Relaxed structures from a DFT study of the etch step (*N)3Si(OH) + H2O(g) + H2O(g) → (*N)2Si(OH)2 + *NH + H2O(g) (H2O breaking the Si-N back bond, with a second H2O as the proton's relay) on amorphous Si3N4 with 4.3 NH2 and 4.3 NH per nm²

They can include metastable forms, forms that only their symmetry keeps from distorting, and reference structures, such as a clean host or a free molecule. Many lattices were held, and may come from another functional. Learned potentials proposed many of the starting structures, and made any amorphous part.

A slab (31 H, 45 N, 3 O and 31 Si atoms), relaxed in r2SCAN+rVV10 with the first 39 atoms held:
110
Lattice="10.7284 0 0 0.5929 10.8538 0 0 0 25" pbc="T T F"
H 2.188 4.547 6
H 5.754 2.33 6.18
H 10.494 4.261 6.169
H 3.997 7.335 6.398
H 6.981 8.052 6.418
H 3.483 2.948 6.589
H 6.258 10.457 6.727
H 5.228 4.859 6.786
Si 1.007 4.577 6.898
H 1.956 8.568 7.009
H 10.335 1.802 7.179
N 3.734 6.919 7.282
Si 5.192 1.868 7.478
N 3.711 2.662 7.536
N 8.811 6.255 7.483
H 2.967 10.382 7.474
N 5.474 0.144 7.553
H 8.732 0.884 7.606
H 11.187 8.916 7.608
N 0.959 6.191 7.706
Si 7.428 7.49 7.714
N 8.138 0.096 7.828
Si 4.791 5.75 7.882
Si 2.231 7.385 7.867
N 10.335 8.554 8.019
N 1.193 3.546 8.275
Si 10.277 6.88 8.401
N 3.258 10.443 8.433
Si 10.619 2.415 8.501
N 6.178 6.616 8.522
Si 6.697 0.455 8.707
N 6.376 2.136 8.839
Si 2.889 3.427 8.774
Si 9.291 9.658 8.783
Si 8.696 4.95 8.914
N 7.897 8.588 8.904
N 9.094 3.269 8.985
N 3.942 4.813 9.137
N 2.371 7.853 9.543
Si 2.258 0.793 9.618
N 0.537 1.138 9.558
Si 3.486 9.263 9.627
Si 7.496 3.027 9.843
N 9.8 5.954 9.787
N 7.279 4.744 9.906
N 3.075 2.259 9.994
N 4.979 8.625 9.992
Si 6.639 8.92 10.039
Si 6.422 6.203 10.214
N 7.102 10.532 10.344
N 9.646 10.519 10.317
Si 3.925 5.092 10.822
N 3.418 10.554 10.809
Si 10.52 0.285 10.903
Si 1.96 7.07 11.091
N 7.035 7.59 11.098
N 5.011 6.285 11.248
N 2.297 5.343 11.265
N 7.78 2.459 11.461
Si 10.032 5.764 11.455
Si 8.424 10.344 11.514
Si 3.638 2.447 11.625
N 4.62 3.791 11.607
Si 4.697 7.949 11.608
N 0.957 9.708 11.638
N 11.099 7.076 11.707
N 10.503 4.133 11.859
N 3.029 7.982 12.145
N 4.726 1.268 12.24
N 10.48 1.374 12.262
Si 9.426 2.764 12.304
Si 1.44 4.245 12.342
Si 4.364 10.706 12.27
Si 10.641 8.576 12.409
N 8.961 8.867 12.381
H 5.104 3.992 12.482
Si 6.437 1.773 12.55
N 2.194 2.699 12.564
N 8.78 6.079 12.59
Si 7.896 7.536 12.556
N 5.254 9.278 12.583
Si 2.138 9.361 12.85
N 7.373 0.387 12.901
H 8.384 5.28 13.077
Si 1.253 1.388 13.276
N 2.936 10.825 13.326
H 5.771 9.13 13.447
H 7.873 10.676 13.735
N 6.166 2.889 13.823
O 1.451 5.023 13.827
N 8.992 3.14 13.929
N 0.884 8.705 13.876
H 2.248 5.547 13.956
N 6.968 7.633 14.016
H 6.201 6.974 14.104
H 6.973 3.333 14.243
H 1.101 7.859 14.392
H 8.739 2.334 14.491
H 5.421 2.687 14.475
H 9.615 3.724 14.489
H 9.619 6.635 14.57
H 7.557 7.542 14.841
N 0.807 1.586 14.899
H 0.263 2.351 15.269
H 0.619 4.635 15.38
H 10.065 7.877 15.351
O 9.589 7.041 15.455
H 1.452 1.231 15.588
O 10.668 4.419 16.046
H 10.26 5.279 16.227

A slab (31 H, 45 N, 3 O and 31 Si atoms), relaxed in r2SCAN+rVV10 with the first 39 atoms held:
110
Lattice="10.7284 0 0 0.5929 10.8538 0 0 0 25" pbc="T T F"
H 2.188 4.547 6
H 5.754 2.33 6.18
H 10.494 4.261 6.169
H 3.997 7.335 6.398
H 6.981 8.052 6.418
H 3.483 2.948 6.589
H 6.258 10.457 6.727
H 5.228 4.859 6.786
Si 1.007 4.577 6.898
H 1.956 8.568 7.009
H 10.335 1.802 7.179
N 3.734 6.919 7.282
Si 5.192 1.868 7.478
N 3.711 2.662 7.536
N 8.811 6.255 7.483
H 2.967 10.382 7.474
N 5.474 0.144 7.553
H 8.732 0.884 7.606
H 11.187 8.916 7.608
N 0.959 6.191 7.706
Si 7.428 7.49 7.714
N 8.138 0.096 7.828
Si 4.791 5.75 7.882
Si 2.231 7.385 7.867
N 10.335 8.554 8.019
N 1.193 3.546 8.275
Si 10.277 6.88 8.401
N 3.258 10.443 8.433
Si 10.619 2.415 8.501
N 6.178 6.616 8.522
Si 6.697 0.455 8.707
N 6.376 2.136 8.839
Si 2.889 3.427 8.774
Si 9.291 9.658 8.783
Si 8.696 4.95 8.914
N 7.897 8.588 8.904
N 9.094 3.269 8.985
N 3.942 4.813 9.137
N 2.371 7.853 9.543
Si 2.261 0.788 9.62
N 0.545 1.144 9.559
Si 3.493 9.257 9.628
Si 7.486 3.028 9.842
N 9.812 5.978 9.78
N 7.282 4.744 9.9
N 3.048 2.268 10.014
N 4.99 8.629 9.999
Si 6.648 8.925 10.041
Si 6.45 6.213 10.22
N 7.116 10.532 10.343
N 9.657 10.535 10.311
Si 3.974 5.104 10.814
N 3.432 10.552 10.807
Si 10.539 0.271 10.9
H 0.274 3.68 10.987
Si 1.995 7.085 11.142
N 7.042 7.61 11.112
N 5.046 6.293 11.257
N 7.737 2.397 11.441
N 2.397 5.379 11.434
Si 10.052 5.734 11.441
N 4.743 3.768 11.497
Si 8.442 10.333 11.508
Si 3.724 2.452 11.593
N 10.289 4.035 11.616
Si 4.734 7.961 11.623
N 0.979 9.684 11.597
N 0.407 7.041 11.766
N 4.77 1.241 12.189
N 3.062 8.028 12.168
N 10.532 1.401 12.252
Si 9.347 2.731 12.25
N 8.988 8.858 12.348
Si 4.381 10.711 12.264
H 5.166 4.02 12.385
Si 10.66 8.57 12.423
Si 6.444 1.732 12.548
N 8.762 6.032 12.517
Si 7.95 7.511 12.548
N 5.265 9.289 12.615
N 2.409 2.789 12.703
Si 2.142 9.415 12.849
N 7.409 0.369 12.909
Si 2.279 4.504 12.971
Si 1.318 1.514 13.209
H 8.561 5.314 13.206
N 2.342 0.049 13.299
H 5.859 9.167 13.431
H 7.919 10.656 13.742
N 8.923 3.24 13.847
N 6.166 2.767 13.884
O 3.6 4.974 13.867
H 3.706 5.934 13.86
N 0.872 8.843 13.871
O 1.005 4.782 13.979
N 7.08 7.652 14.046
H 6.784 3.531 14.112
H 5.226 2.903 14.224
H 6.372 6.942 14.206
H 8.446 2.566 14.434
H 9.699 3.628 14.364
H 0.851 3.925 14.451
H 0.918 8.175 14.627
N 0.821 2.031 14.8
H 10.572 6.009 14.792
H 7.739 7.59 14.82
H 10.711 1.571 15.137
O 10 6.533 15.385
H 1.554 1.882 15.487
H 10.402 6.431 16.252

A slab (31 H, 45 N, 3 O and 31 Si atoms), relaxed in r2SCAN+rVV10 with the first 39 atoms held:
110
Lattice="10.7284 0 0 0.5929 10.8538 0 0 0 25" pbc="T T F"
H 2.188 4.547 6
H 5.754 2.33 6.18
H 10.494 4.261 6.169
H 3.997 7.335 6.398
H 6.981 8.052 6.418
H 3.483 2.948 6.589
H 6.258 10.457 6.727
H 5.228 4.859 6.786
Si 1.007 4.577 6.898
H 1.956 8.568 7.009
H 10.335 1.802 7.179
N 3.734 6.919 7.282
Si 5.192 1.868 7.478
N 3.711 2.662 7.536
N 8.811 6.255 7.483
H 2.967 10.382 7.474
N 5.474 0.144 7.553
H 8.732 0.884 7.606
H 11.187 8.916 7.608
N 0.959 6.191 7.706
Si 7.428 7.49 7.714
N 8.138 0.096 7.828
Si 4.791 5.75 7.882
Si 2.231 7.385 7.867
N 10.335 8.554 8.019
N 1.193 3.546 8.275
Si 10.277 6.88 8.401
N 3.258 10.443 8.433
Si 10.619 2.415 8.501
N 6.178 6.616 8.522
Si 6.697 0.455 8.707
N 6.376 2.136 8.839
Si 2.889 3.427 8.774
Si 9.291 9.658 8.783
Si 8.696 4.95 8.914
N 7.897 8.588 8.904
N 9.094 3.269 8.985
N 3.942 4.813 9.137
N 2.371 7.853 9.543
Si 2.26 0.791 9.618
N 0.541 1.137 9.559
Si 3.487 9.26 9.628
Si 7.498 3.029 9.841
N 9.793 5.969 9.78
N 7.275 4.741 9.894
N 3.069 2.263 10.002
N 4.982 8.63 9.987
Si 6.639 8.924 10.037
Si 6.424 6.202 10.215
N 7.106 10.535 10.343
N 9.65 10.523 10.314
Si 3.924 5.089 10.823
N 3.43 10.559 10.81
Si 10.529 0.269 10.898
Si 1.969 7.067 11.102
N 7.005 7.605 11.117
N 5.009 6.28 11.229
N 2.306 5.339 11.301
Si 10.027 5.763 11.438
N 7.797 2.46 11.463
Si 8.431 10.333 11.511
Si 3.664 2.442 11.614
N 4.636 3.788 11.603
Si 4.733 7.942 11.605
N 0.97 9.691 11.622
N 11.109 7.062 11.724
N 10.511 4.118 11.773
N 3.05 7.978 12.147
N 4.741 1.27 12.255
N 10.497 1.372 12.262
Si 9.441 2.777 12.266
Si 4.382 10.701 12.269
Si 1.412 4.251 12.356
Si 10.645 8.568 12.418
N 8.968 8.856 12.359
H 5.121 4.017 12.467
N 8.727 6.041 12.507
Si 6.461 1.773 12.562
N 2.231 2.711 12.603
Si 7.906 7.521 12.561
N 5.258 9.276 12.591
Si 2.147 9.349 12.844
N 7.391 0.381 12.898
Si 1.274 1.373 13.25
H 8.542 5.326 13.201
N 2.945 10.82 13.319
H 5.817 9.132 13.43
H 7.892 10.675 13.734
N 6.236 2.873 13.84
N 9.089 3.261 13.896
O 1.239 4.894 13.873
H 3.638 6.616 13.88
N 0.878 8.758 13.873
N 7.022 7.662 14.032
H 6.959 3.516 14.123
H 3.173 3.149 14.205
H 6.217 7.062 14.217
H 9.828 3.81 14.323
H 5.429 2.852 14.448
H 8.698 2.589 14.544
H 1.939 4.646 14.498
O 4.302 6.319 14.522
H 1.006 7.993 14.524
H 4.039 5.425 14.788
N 0.944 1.65 14.924
H 7.587 7.736 14.868
O 3.424 3.497 15.093
H 10.795 2.094 15.157
H 1.031 0.792 15.457
H 2.832 2.972 15.655

A slab (31 H, 45 N, 3 O and 31 Si atoms), relaxed in r2SCAN+rVV10 with the first 39 atoms held:
110
Lattice="10.7284 0 0 0.5929 10.8538 0 0 0 25" pbc="T T F"
H 2.188 4.547 6
H 5.754 2.33 6.18
H 10.494 4.261 6.169
H 3.997 7.335 6.398
H 6.981 8.052 6.418
H 3.483 2.948 6.589
H 6.258 10.457 6.727
H 5.228 4.859 6.786
Si 1.007 4.577 6.898
H 1.956 8.568 7.009
H 10.335 1.802 7.179
N 3.734 6.919 7.282
Si 5.192 1.868 7.478
N 3.711 2.662 7.536
N 8.811 6.255 7.483
H 2.967 10.382 7.474
N 5.474 0.144 7.553
H 8.732 0.884 7.606
H 11.187 8.916 7.608
N 0.959 6.191 7.706
Si 7.428 7.49 7.714
N 8.138 0.096 7.828
Si 4.791 5.75 7.882
Si 2.231 7.385 7.867
N 10.335 8.554 8.019
N 1.193 3.546 8.275
Si 10.277 6.88 8.401
N 3.258 10.443 8.433
Si 10.619 2.415 8.501
N 6.178 6.616 8.522
Si 6.697 0.455 8.707
N 6.376 2.136 8.839
Si 2.889 3.427 8.774
Si 9.291 9.658 8.783
Si 8.696 4.95 8.914
N 7.897 8.588 8.904
N 9.094 3.269 8.985
N 3.942 4.813 9.137
N 2.371 7.853 9.543
Si 2.264 0.794 9.619
N 0.542 1.14 9.565
Si 3.486 9.263 9.627
Si 7.495 3.028 9.844
N 9.795 5.975 9.787
N 7.278 4.744 9.9
N 3.083 2.261 9.998
N 4.979 8.628 9.987
Si 6.637 8.923 10.038
Si 6.421 6.202 10.217
N 7.102 10.535 10.341
N 9.646 10.526 10.312
Si 3.919 5.09 10.817
N 3.424 10.555 10.811
Si 10.527 0.266 10.9
Si 1.963 7.067 11.095
N 7.003 7.603 11.12
N 5.002 6.281 11.23
N 2.287 5.337 11.251
Si 10.013 5.757 11.446
N 7.785 2.455 11.464
Si 8.424 10.345 11.509
Si 3.645 2.448 11.63
N 4.618 3.796 11.619
Si 4.724 7.942 11.607
N 0.969 9.67 11.603
N 10.491 4.112 11.785
N 0.386 7.039 11.778
N 3.041 7.969 12.152
N 4.728 1.271 12.251
N 10.477 1.353 12.273
Si 9.424 2.758 12.271
Si 1.419 4.228 12.3
Si 4.375 10.703 12.27
Si 10.636 8.574 12.422
N 8.966 8.861 12.351
N 2.18 2.698 12.549
H 5.058 4.047 12.499
N 8.73 6.052 12.531
Si 6.438 1.777 12.573
Si 7.902 7.531 12.567
N 5.249 9.276 12.592
Si 2.147 9.357 12.836
N 7.376 0.385 12.897
H 8.477 5.305 13.17
Si 1.272 1.381 13.254
N 2.937 10.82 13.314
H 5.811 9.132 13.428
H 7.878 10.68 13.735
O 1.425 4.894 13.84
H 1.156 5.822 13.837
N 6.202 2.835 13.88
N 9.05 3.244 13.896
N 0.863 8.805 13.872
H 3.771 6.481 13.956
N 7.034 7.699 14.041
H 6.892 3.517 14.155
H 5.308 2.935 14.348
H 9.781 3.786 14.343
H 6.243 7.091 14.262
H 8.661 2.561 14.535
O 4.47 6.291 14.597
H 0.951 8.174 14.656
H 2.749 4.044 14.8
N 0.98 1.661 14.927
H 7.608 7.824 14.865
H 4.257 5.426 14.978
H 0.188 2.221 15.207
O 3.481 3.641 15.304
H 0.995 0.805 15.468
H 3.082 2.8 15.57

A slab (31 H, 45 N, 3 O and 31 Si atoms), relaxed in r2SCAN+rVV10 with the first 39 atoms held:
110
Lattice="10.7284 0 0 0.5929 10.8538 0 0 0 25" pbc="T T F"
H 2.188 4.547 6
H 5.754 2.33 6.18
H 10.494 4.261 6.169
H 3.997 7.335 6.398
H 6.981 8.052 6.418
H 3.483 2.948 6.589
H 6.258 10.457 6.727
H 5.228 4.859 6.786
Si 1.007 4.577 6.898
H 1.956 8.568 7.009
H 10.335 1.802 7.179
N 3.734 6.919 7.282
Si 5.192 1.868 7.478
N 3.711 2.662 7.536
N 8.811 6.255 7.483
H 2.967 10.382 7.474
N 5.474 0.144 7.553
H 8.732 0.884 7.606
H 11.187 8.916 7.608
N 0.959 6.191 7.706
Si 7.428 7.49 7.714
N 8.138 0.096 7.828
Si 4.791 5.75 7.882
Si 2.231 7.385 7.867
N 10.335 8.554 8.019
N 1.193 3.546 8.275
Si 10.277 6.88 8.401
N 3.258 10.443 8.433
Si 10.619 2.415 8.501
N 6.178 6.616 8.522
Si 6.697 0.455 8.707
N 6.376 2.136 8.839
Si 2.889 3.427 8.774
Si 9.291 9.658 8.783
Si 8.696 4.95 8.914
N 7.897 8.588 8.904
N 9.094 3.269 8.985
N 3.942 4.813 9.137
N 2.371 7.853 9.543
Si 2.258 0.792 9.617
N 0.538 1.135 9.556
Si 3.487 9.26 9.628
Si 7.499 3.029 9.839
N 9.799 5.958 9.783
N 7.271 4.74 9.891
N 3.057 2.267 10.008
N 4.982 8.621 9.987
Si 6.64 8.92 10.04
Si 6.429 6.202 10.22
N 7.102 10.533 10.344
N 9.645 10.521 10.314
Si 3.923 5.095 10.82
N 3.437 10.562 10.804
Si 10.523 0.272 10.895
Si 1.963 7.075 11.1
N 7.03 7.595 11.105
N 2.307 5.348 11.29
N 5.014 6.282 11.263
Si 10.033 5.762 11.447
N 7.795 2.465 11.461
Si 8.426 10.336 11.513
Si 3.651 2.446 11.623
N 4.622 3.793 11.602
Si 4.707 7.955 11.606
N 0.967 9.701 11.624
N 11.101 7.076 11.713
N 10.524 4.126 11.823
N 3.04 7.998 12.131
N 4.743 1.275 12.247
N 10.486 1.376 12.254
Si 9.436 2.783 12.278
Si 4.382 10.707 12.264
H 5.163 3.968 12.448
Si 1.434 4.274 12.386
Si 10.642 8.577 12.419
N 8.962 8.865 12.373
N 8.718 6.029 12.505
Si 6.459 1.778 12.552
N 2.229 2.712 12.626
Si 7.914 7.517 12.556
N 5.268 9.282 12.581
Si 2.145 9.358 12.848
N 7.39 0.39 12.9
Si 1.253 1.374 13.241
H 8.613 5.351 13.252
N 2.95 10.83 13.311
H 5.786 9.121 13.441
H 4.318 5.845 13.502
H 7.864 10.671 13.725
N 6.221 2.91 13.805
N 9.059 3.234 13.914
O 1.345 4.997 13.862
N 0.873 8.766 13.872
N 7.033 7.659 14.04
H 6.976 3.503 14.117
H 2.162 5.453 14.139
H 3.1 3.036 14.323
H 6.312 6.981 14.275
H 9.875 3.601 14.396
O 4.097 5.862 14.444
H 8.632 2.52 14.494
H 5.47 2.799 14.475
H 1.004 8.007 14.529
H 4.119 4.926 14.733
N 0.787 1.667 14.875
H 7.614 7.812 14.855
H 10.554 1.438 15.087
O 3.565 3.221 15.172
H 1.381 1.168 15.528
H 2.832 3.297 15.795

A slab (31 H, 45 N, 3 O and 31 Si atoms), relaxed in r2SCAN+rVV10 with the first 39 atoms held:
110
Lattice="10.7284 0 0 0.5929 10.8538 0 0 0 25" pbc="T T F"
H 2.188 4.547 6
H 5.754 2.33 6.18
H 10.494 4.261 6.169
H 3.997 7.335 6.398
H 6.981 8.052 6.418
H 3.483 2.948 6.589
H 6.258 10.457 6.727
H 5.228 4.859 6.786
Si 1.007 4.577 6.898
H 1.956 8.568 7.009
H 10.335 1.802 7.179
N 3.734 6.919 7.282
Si 5.192 1.868 7.478
N 3.711 2.662 7.536
N 8.811 6.255 7.483
H 2.967 10.382 7.474
N 5.474 0.144 7.553
H 8.732 0.884 7.606
H 11.187 8.916 7.608
N 0.959 6.191 7.706
Si 7.428 7.49 7.714
N 8.138 0.096 7.828
Si 4.791 5.75 7.882
Si 2.231 7.385 7.867
N 10.335 8.554 8.019
N 1.193 3.546 8.275
Si 10.277 6.88 8.401
N 3.258 10.443 8.433
Si 10.619 2.415 8.501
N 6.178 6.616 8.522
Si 6.697 0.455 8.707
N 6.376 2.136 8.839
Si 2.889 3.427 8.774
Si 9.291 9.658 8.783
Si 8.696 4.95 8.914
N 7.897 8.588 8.904
N 9.094 3.269 8.985
N 3.942 4.813 9.137
N 2.371 7.853 9.543
Si 2.262 0.794 9.619
N 0.541 1.14 9.563
Si 3.487 9.262 9.626
Si 7.494 3.029 9.843
N 9.796 5.973 9.79
N 7.276 4.744 9.897
N 3.075 2.263 10.001
N 4.98 8.629 9.986
Si 6.637 8.924 10.036
Si 6.421 6.202 10.217
N 7.101 10.535 10.34
N 9.645 10.529 10.311
Si 3.921 5.092 10.817
N 3.425 10.554 10.808
Si 10.526 0.266 10.897
Si 1.967 7.069 11.097
N 6.999 7.606 11.122
N 5.002 6.283 11.23
N 2.293 5.34 11.258
N 7.781 2.455 11.462
Si 10.019 5.753 11.452
Si 8.424 10.342 11.508
Si 3.654 2.451 11.626
N 4.632 3.796 11.604
Si 4.733 7.947 11.606
N 0.969 9.671 11.595
N 10.505 4.112 11.808
N 0.392 7.038 11.782
N 4.733 1.27 12.243
N 3.044 7.978 12.154
N 10.479 1.352 12.27
Si 9.416 2.764 12.283
Si 1.431 4.239 12.326
N 8.967 8.857 12.343
Si 4.373 10.708 12.267
Si 10.638 8.575 12.417
H 5.092 4.034 12.478
N 8.724 6.043 12.527
Si 6.44 1.773 12.564
N 2.214 2.714 12.578
Si 7.903 7.525 12.566
N 5.249 9.283 12.594
Si 2.145 9.375 12.832
N 7.374 0.38 12.897
Si 1.263 1.408 13.237
H 8.549 5.319 13.22
N 2.933 10.841 13.306
H 5.822 9.155 13.425
H 7.855 10.664 13.726
H 1.23 5.867 13.833
H 3.717 6.901 13.844
N 6.194 2.843 13.864
N 9.006 3.225 13.904
O 1.464 4.93 13.853
N 0.861 8.819 13.868
N 7.039 7.703 14.042
H 6.876 3.531 14.146
H 6.186 7.173 14.235
H 8.52 2.505 14.429
H 5.314 2.901 14.359
H 9.866 3.419 14.415
O 4.316 6.629 14.561
H 4.135 5.685 14.717
H 0.954 8.196 14.657
N 0.789 1.863 14.828
H 2.73 4.2 14.868
H 7.618 7.727 14.873
H 0.123 1.233 15.262
O 3.565 3.952 15.322
H 1.581 1.976 15.452
H 3.421 4.171 16.248

A slab (29 H, 45 N, 2 O and 31 Si atoms), relaxed in r2SCAN+rVV10 with the first 39 atoms held:
107
Lattice="10.7284 0 0 0.5929 10.8538 0 0 0 25" pbc="T T F"
H 2.188 4.547 6
H 5.754 2.33 6.18
H 10.494 4.261 6.169
H 3.997 7.335 6.398
H 6.981 8.052 6.418
H 3.483 2.948 6.589
H 6.258 10.457 6.727
H 5.228 4.859 6.786
Si 1.007 4.577 6.898
H 1.956 8.568 7.009
H 10.335 1.802 7.179
N 3.734 6.919 7.282
Si 5.192 1.868 7.478
N 3.711 2.662 7.536
N 8.811 6.255 7.483
H 2.967 10.382 7.474
N 5.474 0.144 7.553
H 8.732 0.884 7.606
H 11.187 8.916 7.608
N 0.959 6.191 7.706
Si 7.428 7.49 7.714
N 8.138 0.096 7.828
Si 4.791 5.75 7.882
Si 2.231 7.385 7.867
N 10.335 8.554 8.019
N 1.193 3.546 8.275
Si 10.277 6.88 8.401
N 3.258 10.443 8.433
Si 10.619 2.415 8.501
N 6.178 6.616 8.522
Si 6.697 0.455 8.707
N 6.376 2.136 8.839
Si 2.889 3.427 8.774
Si 9.291 9.658 8.783
Si 8.696 4.95 8.914
N 7.897 8.588 8.904
N 9.094 3.269 8.985
N 3.942 4.813 9.137
N 2.371 7.853 9.543
Si 2.257 0.789 9.622
N 0.537 1.14 9.558
Si 3.498 9.258 9.626
Si 7.487 3.027 9.846
N 9.809 5.98 9.776
N 7.287 4.744 9.907
N 3.034 2.275 10.026
N 4.992 8.623 10.003
Si 6.651 8.919 10.048
Si 6.452 6.214 10.217
N 7.111 10.53 10.345
N 9.651 10.524 10.318
Si 3.98 5.107 10.816
N 3.431 10.551 10.802
Si 10.53 0.274 10.906
H 0.281 3.684 10.986
Si 2.001 7.078 11.139
N 7.078 7.592 11.099
N 5.056 6.296 11.257
N 7.738 2.407 11.449
N 2.413 5.383 11.434
Si 10.043 5.73 11.426
N 4.721 3.77 11.521
Si 8.433 10.334 11.515
Si 3.687 2.463 11.622
N 10.298 4.039 11.619
Si 4.715 7.957 11.626
N 0.968 9.684 11.607
N 0.406 7.032 11.772
N 4.75 1.256 12.208
N 3.052 8.029 12.166
N 10.52 1.394 12.255
Si 9.354 2.732 12.265
Si 4.376 10.714 12.262
H 5.146 4.027 12.407
Si 10.656 8.57 12.424
N 8.981 8.859 12.379
Si 6.435 1.744 12.552
N 8.807 6.044 12.567
Si 7.95 7.503 12.552
N 5.273 9.291 12.593
N 2.358 2.805 12.728
Si 2.143 9.415 12.845
N 7.389 0.37 12.907
Si 2.277 4.526 12.993
Si 1.295 1.509 13.25
H 8.551 5.274 13.184
N 2.342 0.04 13.292
H 5.805 9.147 13.446
H 0.556 5.798 13.541
H 7.913 10.675 13.753
N 6.193 2.786 13.885
N 8.99 3.274 13.866
O 3.623 4.858 13.92
O 1.066 5.08 13.942
N 0.878 8.814 13.876
N 7.019 7.61 14.018
H 6.84 3.525 14.116
H 5.265 2.944 14.249
H 6.346 6.863 14.162
H 9.87 3.501 14.332
H 3.545 5.729 14.325
H 8.515 2.596 14.453
H 1.003 8.127 14.607
N 0.755 1.899 14.83
H 7.59 7.676 14.853
H 10.784 1.27 15.206
H 1.491 2.02 15.514

A slab (29 H, 45 N, 2 O and 31 Si atoms), relaxed in r2SCAN+rVV10 with the first 39 atoms held:
107
Lattice="10.7284 0 0 0.5929 10.8538 0 0 0 25" pbc="T T F"
H 2.188 4.547 6
H 5.754 2.33 6.18
H 10.494 4.261 6.169
H 3.997 7.335 6.398
H 6.981 8.052 6.418
H 3.483 2.948 6.589
H 6.258 10.457 6.727
H 5.228 4.859 6.786
Si 1.007 4.577 6.898
H 1.956 8.568 7.009
H 10.335 1.802 7.179
N 3.734 6.919 7.282
Si 5.192 1.868 7.478
N 3.711 2.662 7.536
N 8.811 6.255 7.483
H 2.967 10.382 7.474
N 5.474 0.144 7.553
H 8.732 0.884 7.606
H 11.187 8.916 7.608
N 0.959 6.191 7.706
Si 7.428 7.49 7.714
N 8.138 0.096 7.828
Si 4.791 5.75 7.882
Si 2.231 7.385 7.867
N 10.335 8.554 8.019
N 1.193 3.546 8.275
Si 10.277 6.88 8.401
N 3.258 10.443 8.433
Si 10.619 2.415 8.501
N 6.178 6.616 8.522
Si 6.697 0.455 8.707
N 6.376 2.136 8.839
Si 2.889 3.427 8.774
Si 9.291 9.658 8.783
Si 8.696 4.95 8.914
N 7.897 8.588 8.904
N 9.094 3.269 8.985
N 3.942 4.813 9.137
N 2.371 7.853 9.543
Si 2.257 0.789 9.62
N 0.538 1.14 9.555
Si 3.495 9.256 9.626
Si 7.486 3.03 9.844
N 9.812 5.965 9.774
N 7.284 4.746 9.904
N 3.035 2.274 10.024
N 4.992 8.624 10.001
Si 6.65 8.92 10.047
Si 6.449 6.214 10.218
N 7.111 10.531 10.344
N 9.65 10.529 10.317
Si 3.972 5.108 10.816
N 3.431 10.551 10.802
Si 10.531 0.278 10.903
H 0.303 3.692 11.06
Si 1.993 7.079 11.134
N 7.071 7.596 11.103
N 5.052 6.295 11.257
N 2.4 5.38 11.428
Si 10.049 5.749 11.431
N 7.732 2.421 11.454
N 4.721 3.772 11.518
Si 8.433 10.333 11.515
Si 3.689 2.463 11.616
Si 4.715 7.958 11.623
N 0.968 9.698 11.614
N 10.303 4.052 11.673
N 0.394 7.062 11.718
N 4.748 1.254 12.203
N 10.527 1.403 12.249
N 3.051 8.027 12.162
Si 9.342 2.722 12.277
Si 4.373 10.711 12.261
H 5.13 4.033 12.41
Si 10.658 8.569 12.416
N 8.981 8.865 12.38
Si 6.428 1.746 12.546
N 8.799 6.05 12.561
Si 7.948 7.512 12.555
N 5.269 9.29 12.595
N 2.368 2.804 12.726
Si 2.139 9.409 12.847
N 7.383 0.374 12.903
Si 2.259 4.526 12.991
Si 1.304 1.507 13.244
H 8.551 5.289 13.189
N 2.339 0.037 13.293
H 5.809 9.149 13.443
H 10.888 4.837 13.682
H 7.922 10.686 13.754
N 6.172 2.788 13.883
N 8.985 3.203 13.9
O 3.584 4.931 13.91
N 0.88 8.79 13.873
O 1.058 5.019 13.976
N 7.025 7.623 14.024
H 6.76 3.58 14.092
H 3.566 5.863 14.155
H 6.35 6.881 14.181
H 5.239 2.899 14.253
H 8.33 2.602 14.39
H 9.855 3.139 14.44
H 1.015 8.04 14.539
N 0.754 1.906 14.825
H 7.601 7.699 14.855
H 0.2 1.179 15.264
H 1.484 2.193 15.467
